Calculated properties

GGA-PBEsol gives Mg5Pd4Ni [P4/mmm] a calculated band gap of 0.00 eV.
rev-vdW-DF2 gives a Rb4GaI5(100) slab [I4] (film thickness 22.5 Å) a calculated band gap of 3.16 eV.
HSE06 gives a (100) slab of Au2Ag3 (around 10 angstroms thick, outermost silver swapped out for cadmium) a calculated band gap of 0.00 eV.
HSE06 predicts that the (010) surface of TiMo [Pmmn] (8.9 Å film) has a calculated band gap of 0.00 eV.
HSE06 predicts that Cs2KRbHg2Te2 [P4_222] has a calculated band gap of 2.37 eV.
r²SCAN+rVV10 predicts that NiAuSn6 [R-3] has a calculated band gap of 0.00 eV.
HSE06 gives a (001) slab of ZrWSi (film thickness ~8 Å, plane indexed on the ordered lattice) a calculated band gap of 0.00 eV.
r²SCAN gives the (100) surface of Pt5NiGeSi2 [I-4m2] (3.9 Å film) a calculated band gap of 0.00 eV.
HSE06 gives the (11-20) surface of MnHgTe2 [R-3m] (3.8 Å film) a calculated band gap of 1.60 eV.
HSE06 gives a Ti3Ru3Ni2Al2(010) slab [Amm2] (film thickness 6.2 Å) a calculated band gap of 0.00 eV.
HSE06 predicts that La6PtZn5 [Cmmm] has a calculated band gap of 0.00 eV.
GGA-PBEsol predicts that the (001) surface of SrIrSi [P213] (9.7 Å film) has a calculated band gap of 0.00 eV.
HSE06 predicts that a La2Fe2P2N(110) slab [C2/m] (film thickness 10.4 Å) has a calculated band gap of 0.00 eV.
HSE06 predicts that a Sr3In2As4(110) slab [C2/m] (film thickness 12.1 Å) has a calculated band gap of 1.42 eV.
HSE06 predicts that a ScZr4N4(001) slab [I4/m] (film thickness 9.1 Å) has a calculated band gap of 0.00 eV.
GGA-PBEsol gives a DyNi2Ge2(100) slab [I4/mmm] (film thickness 8.1 Å) a calculated band gap of 0.00 eV.
r²SCAN gives a Na2Li2PbSb2(10-11) slab [R-3m] (film thickness 8.4 Å) a calculated band gap of 0.68 eV.
HSE06 gives a Mg2Nb2O7(010) slab [C2/m] (film thickness 8.7 Å) a calculated band gap of 5.39 eV.
r²SCAN+D4 gives an InAlBP3(11-20) slab [P3m1] (film thickness 9.3 Å) a calculated band gap of 0.81 eV.
HSEsol predicts that a Rb2CaCl2I2(100) slab [I4/mmm] (film thickness 8.0 Å) has a calculated band gap of 4.41 eV.
HSEsol gives YbRu2Ge2 [I4/mmm] a calculated band gap of 0.00 eV.
HSE12 gives the (010) surface of Hf2Co2Zn [Immm] (10.3 Å film) a calculated band gap of 0.00 eV.
r²SCAN gives WCuAl [P3112] a calculated band gap of 0.00 eV.
vdW-DF3-opt2 gives the (11-20) surface of BaPtZnIn [R3m] (4.5 Å film) a calculated band gap of 0.00 eV.